First-principles data

Within HSE06, a (10-10) film of Ni2Zn2Ge (about 14 Å thick (on the ordered crystal's own axes), with Co for the outermost Ni) is found to have a density of states within about 0.2 eV of the Fermi level of 0.323 states/eV per atom, a spin polarisation near the Fermi level of 4.35 % and a largest spin moment on one atom of 1.819 μB.

The (11-20) face of Ti-Ta-Mo compound Ti6Ta2Mo (P-3, trigonal) (11.8 Å thick) was studied in r²SCAN+SOC, where its density of states within about 0.2 eV of the Fermi level equals 1.209 states/eV per atom.

the Ba-Pt-Al compound BaPtAl2 (R3m, rhombohedral) was studied in r2SCAN, where its density of states within about 0.2 eV of the Fermi level equals 0.705 states/eV per atom and its mean Fermi velocity equals 3.542 10⁵ m/s.

the Sc-Ru-Zn-Ga compound Sc4RuZnGa2 (R-3m, rhombohedral) was studied in BEEF-vdW, where its density of states within about 0.2 eV of the Fermi level equals 0.501 states/eV per atom.

A (001)-oriented film of Au-Ag-Zn compound Au2Ag8Zn (slab thickness of about 12 Å, indexed in the ordered cell, Ag atoms nearest the surface replaced with Cd) was studied in rMS-RPBEl, where its density of states within about 0.2 eV of the Fermi level equals 0.292 states/eV per atom.

The (101) face of Pd-Al compound Pd3Al (I4/mcm, tetragonal) (6.7 Å thick) was studied in HISS, where its density of states within about 0.2 eV of the Fermi level equals 0.195 states/eV per atom.

Within PBEsol, the (11-20) face of Zr3N2 (zirconium nitride) (R3m, rhombohedral) (6.4 Å thick) is found to have a density of states within about 0.2 eV of the Fermi level of 0.875 states/eV per atom.

The (100) face of Y-Rh-Ga compound YRh2Ga2 (P4/nmm, tetragonal) (4.2 Å thick) was studied in HSE06 (remark: doubtful), where its density of states within about 0.2 eV of the Fermi level equals 0.528 states/eV per atom.